SnH5C2PO3 in Cc; r2SCAN+rVV10; elastic tensor component C44: 11.7 GPa; elastic tensor component C55: 24.0 GPa; elastic tensor component C66: 5.6 GPa; elastic tensor component C15: 5.4 GPa; elastic tensor component C25: 5.0 GPa; elastic tensor component C35: 7.2 GPa
monazite-type AsLaO4 in P21/c; r²SCAN; lanthanum electric field gradient (Vzz): 11.9 ×10²¹ V/m²; ηQ(La): 0.41; magnitude of the La quadrupole coupling constant: 59.1 MHz; highest NQR transition frequency for La: 12.4 MHz; arsenic electric field gradient (Vzz): -3.53 ×10²¹ V/m²; ηQ(As): 0.45
La4O in Pm-3m; r2SCAN+rVV10; reflectance at a wavelength of 450 nm: 71 %; reflectance at a wavelength of 550 nm: 70 %; reflectance at a wavelength of 633 nm: 73 %; reflectance at a wavelength of 650 nm: 74 %
Ba2Pt in P42/mnm; r²SCAN; average QTAIM charge of Ba: 0.94 e; average QTAIM charge of Pt: -1.88 e
CoSbTe in P2/m; r²SCAN; density of states at the Fermi level with spin-orbit coupling: 0.23 per eV per atom
C9Hf10 in C2/c; r²SCAN; bulk modulus B0: 223 GPa
FeMo3NPt in P213; r²SCAN; Fermi-level DOS projected onto Mo 4d orbitals (per eV per Mo atom): 0.70; Fermi-level DOS projected onto Fe 3d orbitals (per eV per Fe atom): 0.73; Fermi-level DOS projected onto Pt 5d orbitals (per eV per Pt atom): 0.30; Fermi-level DOS projected onto N 2p orbitals (per eV per N atom): 0.10
CuPdRhZr in F-43m; r²SCAN; V/N: 15.3 Å3/atom
Ba4Co2S4I5 in I4/m; r2SCAN+rVV10 shifted to the HSE06 gap; calculated absorption onset relative to the band gap: 0.68 eV; energy at which direct absorption first reaches 10 per micrometre: 2.74 eV; direct absorption coefficient at 589 nm: 0.16 per μm; maximum theoretical PV efficiency for a 0.5-micrometer-thick absorber (direct absorption only): 11.1 %
Ba3ErSb3 in C2/c; r2SCAN+rVV10; conduction-band effective mass: 0.45 m_e
Ni9PdV2 in P4/mmm; r²SCAN; average QTAIM charge of V: 1.16 e; average QTAIM charge of Ni: -0.21 e; average QTAIM charge of Pd: -0.40 e
F9Mn2Rb3Sr in P-3m1; r2SCAN+SOC; magnetic anisotropy energy density: -0.022 MJ/m³; anisotropy energy E_ani: -0.017 meV per magnetic atom